Calculated properties

Task: estimate the DFT-PBE result for α-sodium disulfide.
Answer: hole eff. mass (directional harmonic avg.) 1.072 mₑ

Q: What does DFT-PBE give for GaAlBN3 (P3m1) (at 7.5 GPa)?
A: The hole eff. mass (directional harmonic avg.) is 0.591 mₑ.

Q: What does DFT (r2SCAN) give for Mg2ZnO3 (#187) (+1% biaxial strain in the (0001) plane, other dimensions held)?
A: The hole eff. mass (directional harmonic avg.) is 1.864 mₑ, the energy difference ΔE with respect to the unstrained lattice is 2.146 meV atom⁻¹ and the mean in-plane stress (negative in compression) is 3.189 GPa.

Task: estimate the PBEsol+SOC result for W3MoS2Se6 (#6) (+4.5% uniaxial strain along [010]).
Answer: hole eff. mass (directional harmonic avg.) 0.709 mₑ

Task: estimate the DFT (r2SCAN) result for BaAlBO3F2 (#190) (remark: doubtful).
Answer: hole eff. mass (directional harmonic avg.) 4.926 mₑ

Task: estimate the DFT-PBE result for sodium tetrafluoroaurate (NaAuF4) (#140) (remark: doubtful).
Answer: hole eff. mass (directional harmonic avg.) 2.434 mₑ

Task: estimate the revPBE result for rhombohedral aluminum fluoride (remark: doubtful).
Answer: hole eff. mass (directional harmonic avg.) 3.327 mₑ

Q: What does DFT-PBEsol give for Li2PbGeS4 (#82) (on the lattice of Li2PbGeSe4)?
A: The hole eff. mass (directional harmonic avg.) is 1.140 mₑ.

Q: What does DFT-PBEsol give for NaLiY2Se4 (#8) (on the lattice of NaLiY2S4)?
A: The hole eff. mass (directional harmonic avg.) is 0.359 mₑ.

Task: estimate the PBE+U result for Ta3VO10 (Pm) (on the lattice of Ta3NbO10).
Answer: hole eff. mass (directional harmonic avg.) 2.801 mₑ

Task: estimate the PW91 result for TiZrO4 (#65) (on the lattice of HfZrO4).
Answer: hole eff. mass (directional harmonic avg.) 2.133 mₑ

Task: estimate the DFT-PBEsol result for Zn2GeSiN4 (#4).
Answer: hole eff. mass (directional harmonic avg.) 0.780 mₑ

Q: What does DFT (r2SCAN) give for MgInAlO4 (R3m) (+1% uniaxial strain along [1-100]) (remark: doubtful)?
A: The hole eff. mass (directional harmonic avg.) is 2.777 mₑ.

Task: estimate the PBE+U result for γ-HMnO2 (P21/c).
Answer: hole eff. mass (directional harmonic avg.) 2.961 mₑ and largest atomic spin magnetic moment 3.861 μB

Q: What does DFT-PBEsol give for BeMg3O4 (#121) (remark: doubtful)?
A: The hole eff. mass (directional harmonic avg.) is 1.064 mₑ.

Task: estimate the PBE+D3(BJ) result for In2SeS (#187).
Answer: hole eff. mass (directional harmonic avg.) 0.177 mₑ, shear modulus (VRH average) 15.08 GPa, Young's modulus (Voigt–Reuss–Hill average) 38.46 GPa, second-order elastic constant C11 68.00 GPa and second-order elastic constant C12 22.95 GPa

Q: What does GFN1-xTB (tight binding) give for W3MoS8 (#44)?
A: The hole eff. mass (directional harmonic avg.) is 0.753 mₑ.

Q: What does DFT-PBEsol give for Ca2TiGeN4 (I-4) (-3% biaxial strain in the (001) plane)?
A: The hole eff. mass (directional harmonic avg.) is 1.878 mₑ, the energy difference ΔE with respect to the unstrained lattice is 7.648 meV atom⁻¹ and the mean in-plane stress (negative in compression) is -2.530 GPa.

Task: estimate the DFT (LDA) result for GeSi5 (#156) (-1% uniaxial strain along [0001]).
Answer: hole eff. mass (directional harmonic avg.) 0.206 mₑ

Q: What does r²SCAN+rVV10 give for Na2TaNbO6 (R-3) (remark: doubtful)?
A: The hole eff. mass (directional harmonic avg.) is 3.582 mₑ.

Task: estimate the DFT-PBE result for W3MoO12 (#107) (+0.75% biaxial strain in the (100) plane) (remark: doubtful: the gap is so narrow that the bands may be inverted).
Answer: hole eff. mass (directional harmonic avg.) 1.663 mₑ

Task: estimate the DFT-PBE result for CaCd2ZnO4 (#156).
Answer: hole eff. mass (directional harmonic avg.) 0.878 mₑ

Q: What does GFN1-xTB (tight binding) give for Si5GeN8 (#6) (-2.4% biaxial strain in the (100) plane, other dimensions held)?
A: The hole eff. mass (directional harmonic avg.) is 1.792 mₑ, the energy difference ΔE with respect to the unstrained lattice is 19.03 meV atom⁻¹ and the mean in-plane stress (negative in compression) is -11.58 GPa.

Task: estimate the DFT-PBE result for YSc3In2N6 (Cm) (remark: doubtful).
Answer: hole eff. mass (directional harmonic avg.) 0.805 mₑ

Q: What does DFT-PBE give for InGa2AlO6 (#8) (-1.6% biaxial strain in the (001) plane) (remark: doubtful)?
A: The hole eff. mass (directional harmonic avg.) is 5.186 mₑ.

Q: What does PBE+D3(BJ) give for lanthanum oxyiodide (LaOI) (#129)?
A: The hole eff. mass (directional harmonic avg.) is 0.670 mₑ.

Q: What does DFT (r2SCAN) give for beta-zirconium nitride chloride (-4.5% biaxial strain in the (0001) plane, other dimensions held)?
A: The hole eff. mass (directional harmonic avg.) is 0.696 mₑ.

Q: What does DFT-PBE give for Mg4SnSiO8 (#156)?
A: The hole eff. mass (directional harmonic avg.) is 3.353 mₑ.

Task: estimate the DFT (r2SCAN) result for Ba3HfTi2O9 (#25) (+2.4% biaxial strain in the (100) plane, other dimensions held) (remark: doubtful).
Answer: hole eff. mass (directional harmonic avg.) 1.399 mₑ

Task: estimate the DFT-PBE result for Rb2TaNbO6 (Pmm2) (remark: doubtful).
Answer: hole eff. mass (directional harmonic avg.) 1.589 mₑ

Q: What does DFT-PBEsol give for MgZn3O4 (#156)?
A: The hole eff. mass (directional harmonic avg.) is 0.780 mₑ.

Task: estimate the PBE+U result for Hf2ZrTiO8 (#25) (at 4.5 GPa).
Answer: hole eff. mass (directional harmonic avg.) 1.633 mₑ